First-principles data

| compound | case | theory | remark | result |
|---|---|---|---|---|
| aqueous conversion of [Co(C2H6NO)(H2O)4]²⁺ (octahedral, singlet, ligand bound by 1 alcohol O and 1 amine N) to [Co(C2H7NO)(OH)(H2O)3]²⁺ (octahedral, quintet, ligand bound by 1 alcohol OH and 1 amine N, protonated at coordinated alcohol O) | balanced by liquid water; ligand, in any protonation state: ethanolamine | ωB97M-V/SMD//B3LYP-D4 with no outer waters | not checked against measurements | change in standard Gibbs free energy at 25 °C 38.2 kJ/mol |
| anatase TiO2 with 1 Pb for Ti and 2 F for O in 16 formula units | lowest arrangement found, stress-free, space group P-4m2 | HSE06 on r2SCAN+rVV10 geometries | not checked against measurements | calculated electronic band gap 2.94 eV |